| Compound | Space group | Case | Functional | Result |
|---|---|---|---|---|
| orthorhombic Si3C2Ge | Pmm2, #25 | substitutional boron on the silicon site (site 2 of 4), 1 in every 12 substituted | PBEsol | a-axis lattice constant 3.126 angstrom; b lattice parameter 10.19 angstrom; c-axis lattice parameter 4.804 angstrom; average distance from the impurity site to the 2 nearest atoms 1.689 angstrom; ΔV_atom/V_atom -2.747 % |
| ε-MoO3 | - | sheet, layer count 1 | LDA | ΔHf -2.20 eV atom⁻¹ |
| Al2GaP2As | P3m1 | (11-20) surface, 3.9 Å film | PBEsol+D3(BJ) | E_vac − E_CBM 3.66 eV |
| trigonal Ga3AlIn2N6 | P31m, #157 | - | MACE-MPA-0 (machine-learned potential) | ΔHf -0.47 eV atom⁻¹ |
| (10-10)-oriented hexagonal CoCu surface | P63/mmc, #194 | 4.3 Å thick film | SevenNet-0 (machine-learned potential) | specific surface energy 1.68 J m-2 |
| (110)-oriented zinc-blende AlN surface | - | 6.2 Å thick film | PBEsol | specific surface energy 2.40 J m-2 |
| CoFe3 | P4/mmm | (110) surface, 4.0 Å film | PBEsol | specific surface energy 2.72 J m-2 |
| rhombohedral Ge4SnSiN8 | R3m, #160 | - | PBE | theoretical energy gap 1.40 eV |